Simulation summary

monoclinic YScAl$_4$N$_6$ in Pm, +2.4% uniaxial strain along [001] / GGA-PBEsol / calculated band gap 1.21 eV
Pb2CuO2ClBr in I4mm / GAM / volume 21.4 Å³ per atom
orthorhombic VRhCoIr in Pmmm / GGA-PBEsol / volume 12.6 Å³ per atom
orthorhombic C$_{16}$H$_8$Se$_3$ in P2$_1$2$_1$2$_1$ / HSE06+D3(BJ) / calculated smallest direct gap 3.502 eV